Computed values

According to r²SCAN, Ca3ZnON2 (space group P4/mmm) has a vibrational free energy F_vib at T = 50 K of 54 meV per atom, a vibrational free energy F_vib at T = 100 K of 53 meV per atom, a vibrational free energy F_vib at T = 200 K of 43 meV per atom, a vibrational free energy F_vib at T = 298 K of 24 meV per atom, a vibrational free energy F_vib at T = 600 K of -72 meV per atom and a vibrational free energy F_vib at T = 1000 K of -257 meV per atom.